First-principles data

PtSe2, Sb substituting for Se in a sheet, 12.5% Sb by PBEsol => thickness excluding van der Waals radii 3.076 angstrom, mean dopant-site bond length (CN = 3) 2.656 angstrom, areal strain based on area per atom -0.624 %